DFT results

Q: What does r2SCAN+SOC give for the (10-10) face of BaPt2In (P6_3/mmc) (d_slab = 4.0 Å)?
A: The work function is 2.47 eV.

Task: estimate the r2SCAN meta-GGA result for the (001) face of Ca2Ni (Cmcm) (d_slab = 4.0 Å).
Answer: work function 2.43 eV

Task: estimate the HSE06 hybrid DFT result for the (001) face of Ba2Cu4Zn5 (C2/m) (d_slab = 12.4 Å).
Answer: work function 2.92 eV

Q: What does v2-sregTM give for the (100) surface of SrNiGa3 (I4mm) (10.7 Å film)?
A: The work function is 3.76 eV.